Fddd TiSi2(001) on Fm-3m HfO2(111) by r2SCAN+rVV10 with HSE06 band edges (remark: this method failed a lab check: a barrier's change between two metals on one substrate) → E_c − E_F at the interface 1.54 eV, E_F − E_v at the interface 3.89 eV
I4/mmm WSi2(110) on Fm-3m Rb2PtCl6(111) by r2SCAN+rVV10 with HSE06 band edges (remark: this method failed a lab check: a barrier's change between two metals on one substrate) → E_c − E_F at the interface 1.42 eV, E_F − E_v at the interface 1.59 eV
TiAl(101)/MgF2(100) (rutile type) by r2SCAN+rVV10 with HSE06 band edges → E_c − E_F at the interface 2.22 eV
interstitial Cl at the MoSi2(001)/Si(110) interface, incorporated dose: 1.59x10^14 at/cm2 by hybrid DFT (HSE06) (remark: another sort of site lies lower; a lone dopant may differ; an idealized interface; the same calculation in r2SCAN failed its lab check) → electron injection barrier at the contact 0.46 eV, SBH for holes 0.69 eV